First-principles data

monoclinic Ni(NH3)2Cl2 [Cm] by r²SCAN+rVV10 → binding energy of chains 380 meV/Å